Simulation summary

strontium dicarbide (SrC2) in P4_2/mnm, No. 136 by evGW0@r2SCAN => calculated VBM–CBM gap 4.41 eV
Ga3AlPAs3 in R3m, No. 160, (11-20) in-plane biaxial strain of +1.2% by r2SCAN meta-GGA => calculated VBM–CBM gap 1.25 eV
Ba4SbAs in Cmcm by rVV10 => calculated VBM–CBM gap 0.00 eV
TiMo5 in Cmmm, No. 65 by optB88-vdW => calculated VBM–CBM gap 0.00 eV